compound, space group, case, method, remark, E_surf [J/m2]
Hf3TaRh2, P4/mmm, "(110) surface, 4.6 Å film", optB88-vdW, doubtful: it includes the strain energy of another functional's geometry, 1.99